Calculated properties

VSe in Pnma
functional: PBEsol+DMFT
long-time d-shell moment in the paramagnet (maximum over sites): 0.301 Bohr magnetons
largest unscreened (instantaneous) d-shell local moment: 1.894 Bohr magnetons
ratio of the quasiparticle effective mass to the band mass: 1.416

cubic perovskite barium zirconium oxide, -3% (110) biaxial strain
functional: r²SCAN
D$_{calc}$: 6.430 g/cm^3
mean distance to the closest neighbouring atom: 2.230 Å
smallest first-neighbour distance of zirconium: 2.039 Å
maximum first-shell Zr–neighbour separation r$_{max}$: 2.094 Å
lattice strain perpendicular to the (110) planes: 2.078 %
experiment: unstrained BaZrO3 (cubic, Pm-3m): density 6.26 g/cm³ (theoretical (X-ray) density)